ordered PbSe₀.₂₅Te₀.₇₅ (Pmmm), antimony-for-lead substitution (Sb(Pb)) (site 2 of 3), 1 out of 16
functional: optB88-vdW
remark: doubtful
energy of substitution: 1.27 eV